First-principles data

Formula & Space group & Case & Method & Result & experiment \\
\hline
LiPrPtSn & Cmc2₁, no. 36 & - & DFT-r2SCAN & density 8.77 g/cm³; energy above competing phases 6 meV/atom; states at Fermi level 0.27 per eV per atom & - \\
LiV₂O₄ spinel & - & - & r2SCAN+U & density 4.11 g/cm³; energy above competing phases 24 meV/atom; states at Fermi level 0.07 per eV per atom & - \\
WMoH₂Br₄ & C2/m, no. 12 & - & r2SCAN+U & density 4.84 g/cm³; energy above competing phases 179 meV/atom & - \\
ordered CoIn₀.₂Ga₀.₈ & P4/mmm, no. 123 & - & DFT-r2SCAN & density 9.28 g/cm³; energy above competing phases 55 meV/atom; cohesive energy 3.84 eV/atom; states at Fermi level 0.38 per eV per atom & - \\
VO₂ (vanadium(IV) oxide) & P2₁/c, no. 14 & - & DFT-PBE & density 4.91 g/cm³; energy above competing phases 123 meV/atom; cohesive energy 6.12 eV/atom; states at Fermi level 0.26 per eV per atom & density = 4.65 g/cm³ (monoclinic, X-ray density), cohesive energy = 5.96 eV per atom (heats of formation) \\
K₃VO₃S & P2₁/m, no. 11 & - & DFT-PBE & density 1.98 g/cm³; energy above competing phases 59 meV/atom; cohesive energy 4.48 eV/atom & - \\
MgNi₂GaH & P4/mmm, no. 123 & - & DFT-r2SCAN & density 6.59 g/cm³; energy above competing phases 28 meV/atom; cohesive energy 3.55 eV/atom; states at Fermi level 0.30 per eV per atom & - \\
La₂Ru₂In & P4/mbm, no. 127 & spin polarization neglected & DFT-r2SCAN & density 8.40 g/cm³; cohesive energy 4.88 eV/atom; states at Fermi level 0.68 per eV per atom & - \\
TbMg6Ru & P4/mmm & - & DFT-r2SCAN & density 3.90 g/cm³; energy above competing phases 34 meV/atom; states at Fermi level 0.36 per eV per atom & - \\
LaBi₂ & Cmcm, no. 63 & - & r2SCAN+rVV10 & density 9.68 g/cm³; energy above competing phases -6 meV/atom; cohesive energy 3.98 eV/atom; states at Fermi level 0.43 per eV per atom & - \\
Sc₆CoBi₂ & P6̄2m, no. 189 & - & DFT-PBEsol & density 6.28 g/cm³; states at Fermi level 1.36 per eV per atom & - \\
KNaLaTaO5 & P4/nmm & - & DFT-r2SCAN & density 5.51 g/cm³; energy above competing phases -22 meV/atom; cohesive energy 6.11 eV/atom & - \\
AgAu & I41/amd & - & DFT-r2SCAN & density 14.55 g/cm³; cohesive energy 3.22 eV/atom; states at Fermi level 0.25 per eV per atom & - \\
Cs₁₃Au₄Bi₃ & R3, no. 146 & - & DFT-PBE & density 4.10 g/cm³; energy above competing phases 10 meV/atom; cohesive energy 1.78 eV/atom & - \\
SrCuF₄ & I4/mcm, no. 140 & - & DFT-PBEsol & density 4.48 g/cm³ & - \\
Cs₃Ag₃As₂ & R3̄m, no. 166 & - & DFT-r2SCAN & density 5.43 g/cm³; energy above competing phases -54 meV/atom; cohesive energy 2.49 eV/atom & - \\
PbGeF₈ & P4₂/m, no. 84 & - & DFT-r2SCAN & density 4.33 g/cm³; energy above competing phases 11 meV/atom; cohesive energy 3.66 eV/atom & - \\
Ho₃InNF & P4/mmm, no. 123 & - & DFT-r2SCAN & density 9.09 g/cm³; states at Fermi level 0.31 per eV per atom & - \\
Lu2O(OH)4 & P21 & - & r2SCAN+D4 & density 6.63 g/cm³; energy above competing phases 31 meV/atom & - \\
LuC & Pm3̄m, no. 221 & - & DFT-r2SCAN & density 8.45 g/cm³; energy above competing phases 1352 meV/atom; cohesive energy 5.13 eV/atom; states at Fermi level 0.71 per eV per atom & - \\
NaBa₂As & R3̄m, no. 166 & - & DFT-r2SCAN & density 3.12 g/cm³; cohesive energy 2.80 eV/atom; states at Fermi level 0.24 per eV per atom & - \\
MnGeN₂ (manganese germanium nitride) & P4̄m2, no. 115 & - & DFT-PBEsol & density 5.79 g/cm³ & MnGeN2 (MgGeN2 type, orthorhombic, Pna21): density = 5.15 g/cm³ (hydrostatic displacement in CCl4) \\
CsTaWO₆ & Imma, no. 74 & - & DFT-r2SCAN & density 7.03 g/cm³; cohesive energy 6.46 eV/atom & - \\
CaEu₃N₂ & R3m, no. 160 & - & DFT-r2SCAN & density 5.95 g/cm³; energy above competing phases 3 meV/atom; cohesive energy 3.94 eV/atom; states at Fermi level 1.04 per eV per atom & - \\